{"compound": "monoclinic hafnium oxide", "system": "lutetium at the hafnium position neighboring titanium at the hafnium position, charge +2, spin 3/2, about C1 symmetry, nucleus: Ti with 7 O at 1.83 to 2.21 Å, part of the defect, 2.12 Å from the atom with the most spin", "method": "hybrid DFT (HSE06)", "remark": "transition-metal guests' couplings missed their lab check; the orbital term is left out, and may be large", "⁴⁷Ti anisotropic hyperfine coupling b (A∥ = a + 2b) [MHz]": -0.06}
{"compound": "2H-aluminum nitride", "system": "tungsten at the aluminum position, μ_tot(q = 0) = 3 μB, μ_tot(q = -1) = 4 μB", "method": "HISS", "remark": "the spin is unsure; such values missed their lab check", "PL FWHM (0 K, electron capture, initial charge 0) [eV]": 0.42, "FWHM at 0 K of the luminescence from hole capture by a centre of charge -1 [eV]": 0.49}
{"compound": "amorphous indium gallium zinc oxide with an atomic ratio of In:Ga:Zn = 1:1:4", "system": "In atom (bonded to 5 O; to 6 O without the defect; 3.49 Å from the defect) at interstitial H (charge -1; as a hydroxyl; nearest metals Zn at 2.4 Å, Ga at 2.6 Å, Zn at 2.6 Å, Ga at 2.7 Å and Zn at 2.8 Å)", "method": "LAK on r2SCAN geometries", "remark": "such values missed their lab check, which had only other elements; a learned potential made the glass; the structure isn't a minimum in HSE06; it may ionize in a larger cell; metals trap two of the electrons, and in HSE06 such forms are almost never as stable as charge +1; includes a lasting rearrangement of the glass", "quadrupole coupling constant C_Q of ¹¹⁵In [MHz]": 382}
{"compound": "GaP(110), otherwise clean", "system": "reaction PH2* + H* → PH* + H2(g) (elimination from an adsorbed fragment; the group's H leaves with the other site's H, and its P atom bonds to that site) at two bonded surface atoms (Ga-PH2 and P-H), 1.25 nm² supercell", "method": "r2SCAN+rVV10", "remark": "not checked against measurements; the surface rearranged as it relaxed", "energy of the separated products relative to the initial state [eV]": 1.18, "E_adsorbed products − E_reactants, before desorption [eV]": 1.14, "ΔE for desorption of the volatile product [eV]": 0.04}
{"compound": "adsorbate-free Cu(111)", "system": "one impact of a neutral 50 eV Ar atom, projectile launched 55° from the normal, aimed to miss one top-layer copper atom by 1.26 Å and another by 0.38 Å, 0 K substrate, depths taken from the highest host atom, negative above it", "method": "r2SCAN molecular dynamics", "remark": "one trajectory, not a mean", "projectile depth in the 26.1 fs snapshot [Å]": -1.63, "projectile depth in the 30.7 fs snapshot [Å]": -1.36, "projectile depth in the 41.4 fs snapshot [Å]": -1.23, "projectile depth in the 56.2 fs snapshot [Å]": -2.12, "projectile depth in the 71.5 fs snapshot [Å]": -3.24, "projectile depth in the 86.8 fs snapshot [Å]": -4.37}
{"compound": "hydroxylated α-Al2O3(0001), with 15.3 bridging OH per nm²", "system": "surface O atom (bonded to 2 Al, and to Ga of the adsorbate; accepting an H bond from O; 0.1 Å above the adsorbate-free surface's top heavy atom) beside the adsorbed product of the step O-H* + Ga2Cl6 → O-Ga2Cl5* + HCl, coverage 0.73 per nm²", "method": "r2SCAN on r2SCAN+rVV10 geometries", "remark": "the product may have lower forms", "Bader charge on O in the ground state [e]": -1.47, "Q_Bader of O (final state, incl. core-hole charge) [e]": -0.86}
{"compound": "decomposition of surface-bound CH3OH to surface-bound CH3O and H on Mo(110) with 6.2 coadsorbed I atoms per nm²", "system": "surface cell area 1.12 nm²", "method": "optB88-vdW//rev-vdW-DF2", "remark": "the same calculation in rev-vdW-DF2 missed its lab check on clean surfaces' barriers", "activation energy from the adsorbed reactant [eV]": 0.42, "Ea of the reverse step, with the products adsorbed apart as the reference [eV]": 1.79, "transition-state energy relative to that on the clean surface, both referenced to the gas phase [eV]": 0.43}
{"compound": "wurtzite GaN", "space_group": "P63mc", "system": "Ca on Ga's site next to Fe on Ga's site, in its lowest form at each charge", "method": "HSEsol", "remark": "not checked against measurements", "Ω_rel at q = 0 [Å³]": 9.9, "biaxial strain coefficient of the formation energy, (001) plane, tensile strain positive, charge state q = 0 [meV/%]": -251, "strain derivative of the defect formation energy for uniaxial stress along [100] (tensile strain positive), charge state 0, minimum over defect orientations [meV/%]": -89, "strain derivative of the defect formation energy for uniaxial stress along [100] (tensile strain positive), charge state 0, maximum over defect orientations [meV/%]": -82}
{"compound": "rutile germanium dioxide", "space_group": "P42/mnm", "system": "arsenic at the germanium position neighboring fluorine at the oxygen position, charge +1, spin 1/2, about Cs symmetry, nucleus: F with 2 Ge at 1.92 to 1.98 Å, part of the defect, 2.25 Å from the atom with the most spin", "method": "r2SCAN on HSE06 geometries", "remark": "this charge is never the stable one; in a test radical the isotropic part was over 25% off the all-electron value", "¹⁹F isotropic hfc constant [MHz]": 536, "¹⁹F axial hyperfine parameter (A∥ − a_iso)/2 [MHz]": 94.2}
{"compound": "anatase TiO2 (I41/amd) doped with Cl on 1.56% of the O sites (9.1×10²⁰ cm⁻³)", "system": "periodic array of neutral dopants, undoped r2SCAN lattice, site symmetry m, no SOC", "method": "LAK on r2SCAN geometries", "remark": "not checked against measurements; another form is close in energy, and other methods may prefer it", "electron Fermi energy (EF − Ec) from the unperturbed host band structure at the same carrier concentration [eV]": 0.308, "N(EF) of the undoped host with rigid bands filled to the same electron concentration [per eV per cm³]": 5.4e+21}
{"compound": "Si2N2O (disilicon dinitride oxide)", "space_group": "Cmc21", "system": "titanium at the silicon position, μ_tot(q = 0) = 0 μB, μ_tot(q = -1) = 1 μB", "method": "DD-r2SCAN", "remark": "such barriers missed their lab check, and real ones can be far lower", "classical electron-capture energy barrier from the crossing of the configuration-coordinate curves, initial charge 0 [eV]": 1.16, "nonradiative electron capture barrier in the Marcus approximation, charge state 0 before capture [eV]": 1.01}
{"compound": "wurtzite Al0.67Sc0.33N(0001) film sandwiched between two W(110) electrodes under short-circuit boundary conditions", "system": "8 cation planes thick, ordered alloy with zigzag chains of the rarer cation, bcc W strained to fit the film, abrupt single-domain model, with 1 N added for each outermost cation at its top interface, polarized away from the top interface", "method": "r2SCAN+rVV10", "remark": "not checked against measurements; an electrode reconstructed", "Δ(E_CBM − EF) at the top interface relative to the stoichiometric termination [eV]": 1.42}
{"compound": "Al diffusion along the symmetric tilt grain boundary of hcp Ru with boundary plane (10-13) and tilt axis [1-210]", "method": "DFT (PBEsol)", "remark": "the same calculation in r2SCAN missed its lab check", "vacancy-mediated migration barrier of substitutional Al on Ru sites along [1-210], as an Al–vacancy pair [eV]": 1.21, "vacancy-mediated migration barrier of substitutional Al on Ru sites along [30-3-2], as an Al–vacancy pair [eV]": 2.95}
{"compound": "amorphous GaZnO_x (Ga/Zn = 2/1)", "system": "O atom (bonded to 2 Ga and 1 Zn; 3.92 Å from the defect) at interstitial H (charge -1; as a hydroxyl; nearest metals Ga at 2.5 Å, Zn at 2.5 Å, Zn at 2.5 Å, Ga at 3.0 Å and Ga at 3.0 Å)", "method": "DFT (r2SCAN)", "remark": "such values missed their lab check; a learned potential made the glass; metals trap two of the electrons; includes a lasting rearrangement of the glass", "electric quadrupole coupling constant C_Q of the O-17 nucleus [MHz]": 5.31, "quadrupolar asymmetry parameter ηQ": 0.49}
{"compound": "a 2-atom Nb cluster on bare Si(100), with buckled dimers (p(2×2))", "system": "lowest form found, unreacted with the surface", "method": "HSE06+D3(BJ)//r2SCAN+rVV10", "remark": "the same calculation in r2SCAN+rVV10 missed its lab check; may include a change of the surface itself; rests on an intact structure that is metastable against reacting with the surface", "binding energy per atom relative to free atoms (positive = bound) [eV]": 5.74}
{"compound": "decomposition of HCOOH* into CHOH* and O* over Ir(111) with MeCp preadsorbed at 1.9 × 10¹⁴ cm⁻²", "system": "surface cell area 1.61 nm²", "method": "RPBE//rev-vdW-DF2", "remark": "any barrier to entering the layer is left out", "ETS relative to the gas-phase reactant [eV]": 1.22}